Calculated properties

HSE06 with spin-orbit coupling where it matters, at 300 K gives Ag2HgSiTe4 [I-4, tetragonal] (carriers: holes) a m*_DOS,h (HSE06) of 0.82 m_e.